{"formula": "Ge1 O2 Zn1", "sg": "P4mm", "xc": "DFT-LDA", "remark": "doubtful", "harmonic average of the effective mass of holes over crystal directions [m_0]": 0.863}
{"formula": "Cd3 Hg1 Te6 Zn2", "sg": "P3m1", "case": "1.5 GPa", "xc": "BLYP", "harmonic average of the effective mass of holes over crystal directions [m_0]": 0.157}
{"formula": "Ba2 O9 Sr1 Ti3", "sg": "Amm2", "case": "-1.5% (001) biaxial strain", "xc": "GGA-PBEsol", "remark": "doubtful", "harmonic average of the effective mass of holes over crystal directions [m_0]": 1.262}
{"formula": "ordered Ge0.5Si0.5O2", "sg": "Pc", "case": "uniaxial [010] strain of +1.5%, laterally clamped", "xc": "GGA-PBE", "harmonic average of the effective mass of holes over crystal directions [m_0]": 2.491}
{"formula": "As4 K2 S7", "sg": "C2/c", "case": "at the lattice parameters of K2Sb4S7", "xc": "r²SCAN", "harmonic average of the effective mass of holes over crystal directions [m_0]": 2.312}
{"formula": "Hf1 O6 Zr2", "sg": "P-3m1", "xc": "GGA-PBEsol", "harmonic average of the effective mass of holes over crystal directions [m_0]": 0.703}
{"formula": "MnSiN2", "sg": "Pna21", "case": "+1% biaxial strain in the (010) plane, other dimensions held", "xc": "GGA-PBEsol", "harmonic average of the effective mass of holes over crystal directions [m_0]": 1.246, "highest spin magnetic moment among all atomic sites [μ_B]": 3.947, "energy difference ΔE with respect to the unstrained lattice [meV per atom]": 2.750, "avg. in-plane stress (+ = tension) [GPa]": 4.318}
{"formula": "KLaInTaO6", "sg": "P4mm", "xc": "GGA-PBEsol", "remark": "doubtful", "harmonic average of the effective mass of holes over crystal directions [m_0]": 1.506}
{"formula": "Y3In3AlGaN8", "sg": "Cm", "case": "+2.4% uniaxial strain along [001]", "xc": "r2SCAN+rVV10", "harmonic average of the effective mass of holes over crystal directions [m_0]": 1.150}
{"formula": "ordered AlP0.25As0.75", "sg": "Pmm2", "case": "+2% (001) biaxial strain", "xc": "r2SCAN+D3(BJ)", "harmonic average of the effective mass of holes over crystal directions [m_0]": 0.293, "energy difference ΔE with respect to the unstrained lattice [meV per atom]": 6.500, "avg. in-plane stress (+ = tension) [GPa]": 2.349}
{"formula": "ordered Hf0.25Zr0.5Ti0.25O2", "sg": "Cmm2", "case": "-4.5% (001) biaxial strain", "xc": "mBJ", "harmonic average of the effective mass of holes over crystal directions [m_0]": 2.352}
{"formula": "ordered Cd0.5Zn0.5Te", "sg": "R3m", "case": "under biaxial strain of -3.6% in the (0001) plane, other dimensions fixed", "xc": "WC", "harmonic average of the effective mass of holes over crystal directions [m_0]": 0.159}
{"formula": "O6 Pb1 Si1 Ti2", "sg": "P4mm", "xc": "r²SCAN", "remark": "doubtful: the gap is so narrow that the bands may be inverted", "harmonic average of the effective mass of holes over crystal directions [m_0]": 0.712}
{"formula": "ordered ZnIn0.5Ga1.5O4", "sg": "R-3m", "xc": "SCAN", "remark": "doubtful", "harmonic average of the effective mass of holes over crystal directions [m_0]": 2.710}
{"formula": "Li2 Nb1 O6 Sb1", "sg": "R-3", "xc": "PBE+U", "harmonic average of the effective mass of holes over crystal directions [m_0]": 2.148}
{"formula": "YAlO3", "sg": "Imma", "case": "-1% biaxial strain in the (001) plane", "xc": "GGA-PBEsol", "harmonic average of the effective mass of holes over crystal directions [m_0]": 0.968, "energy difference ΔE with respect to the unstrained lattice [meV per atom]": 2.549, "avg. in-plane stress (+ = tension) [GPa]": -3.949}
{"formula": "Ag3 Li1 O2", "sg": "Ibam", "case": "[010]–[001] shear strain: +3.38%", "xc": "GGA-PBE", "harmonic average of the effective mass of holes over crystal directions [m_0]": 0.522}
{"formula": "PbSiO3", "sg": "Pm-3m", "case": "+1.6% biaxial strain in the (111) plane, other dimensions held", "xc": "PBE+SOC", "harmonic average of the effective mass of holes over crystal directions [m_0]": 0.502}
{"formula": "MgZn3SSe3", "sg": "Pm", "case": "+1% biaxial strain in the (001) plane", "xc": "r²SCAN", "harmonic average of the effective mass of holes over crystal directions [m_0]": 0.376, "energy difference ΔE with respect to the unstrained lattice [meV per atom]": 0.978, "avg. in-plane stress (+ = tension) [GPa]": 0.709}
{"formula": "B20 ruthenium monosilicide", "xc": "r²SCAN", "remark": "doubtful: the gap is so narrow that the bands may be inverted", "harmonic average of the effective mass of holes over crystal directions [m_0]": 1.263}
{"formula": "C1 Na4 O6 Zr1", "sg": "C2", "case": "-1.5% (010) biaxial strain", "xc": "GGA-PBE", "remark": "doubtful", "harmonic average of the effective mass of holes over crystal directions [m_0]": 3.402}
{"formula": "LiAsNF", "sg": "R3m", "xc": "PBE+D3(BJ)", "harmonic average of the effective mass of holes over crystal directions [m_0]": 1.460, "C11 [GPa]": 155.4, "C12 [GPa]": 84.37, "C13 [GPa]": 4.31, "C33 [GPa]": 35.89}
{"formula": "1T-HfS2", "sg": "P-3m1", "case": "+2.25% shear strain between [1-100] and [0001]", "xc": "LAK", "harmonic average of the effective mass of holes over crystal directions [m_0]": 0.674}
{"formula": "BaSrHf2O6", "sg": "P4/mmm", "xc": "GGA-PBE", "remark": "doubtful", "harmonic average of the effective mass of holes over crystal directions [m_0]": 1.214}
{"formula": "Al1 B1 Ga2 P4", "sg": "P3m1", "xc": "DFT-LDA", "harmonic average of the effective mass of holes over crystal directions [m_0]": 0.296}
{"formula": "Li2 O6 P1 Sb1", "sg": "R-3", "xc": "GGA-PBE", "harmonic average of the effective mass of holes over crystal directions [m_0]": 2.165}
{"formula": "W3MoS3Se5", "sg": "P3m1", "case": "-3.6% biaxial strain in the (0001) plane", "xc": "PBE+D3(BJ)", "harmonic average of the effective mass of holes over crystal directions [m_0]": 1.230, "energy difference ΔE with respect to the unstrained lattice [meV per atom]": 42.69, "avg. in-plane stress (+ = tension) [GPa]": -10.58}
{"formula": "F1 H2 La1", "sg": "P6/mmm", "xc": "DFT-LDA", "remark": "doubtful", "harmonic average of the effective mass of holes over crystal directions [m_0]": 0.172}
{"formula": "K2SnCSiO7", "sg": "P21/m", "xc": "GGA-PBE", "remark": "doubtful", "harmonic average of the effective mass of holes over crystal directions [m_0]": 5.172}
{"formula": "Al2 Ga1 N3", "sg": "C222", "xc": "GLLB-SC", "harmonic average of the effective mass of holes over crystal directions [m_0]": 0.651}
{"formula": "ordered Zr0.5Ti0.5O2", "sg": "P2/c", "xc": "GGA-PBEsol", "remark": "doubtful", "harmonic average of the effective mass of holes over crystal directions [m_0]": 1.642}
{"formula": "ordered Ga0.5Al0.5As", "sg": "Cm", "case": "-0.8% (100) biaxial strain", "xc": "GGA-PBEsol", "harmonic average of the effective mass of holes over crystal directions [m_0]": 0.183, "energy difference ΔE with respect to the unstrained lattice [meV per atom]": 1.554, "avg. in-plane stress (+ = tension) [GPa]": -1.335}